When a free-standing (101) film of 8 cation layers cut from polar orthorhombic (Pca21) HfO2 (polar axis c, with 1 × (O added as a peroxide) on each face per 36 Å² cell) is calculated with r²SCAN+rVV10 (remark: not checked against measurements; it may have no barrier to the lower form; only metastable), the mean bond length of peroxide O bound to 2 cations (at the polarization's positive face) is 2.22 Å and the mean Bader charge of peroxide O bound to 2 cations (at the polarization's positive face) is -0.69 e.